Simulation summary

Within HSE06 (partly with r2SCAN force constants) + T-matrix and Boltzmann transport, a P substitutional on In (P(In)) in bixbyite diindium trioxide (C2-symmetric In site, charge +2, no free-carrier scattering) (remark: the same calculation in r2SCAN missed its lab check on dopants that give free carriers; the defect's scattering is probably a little low; rough, as it's largely extrapolated to long waves) is found to have a lattice thermal conductivity at 300 K (1e21 defects/cm³) of 3.78 W/(m K).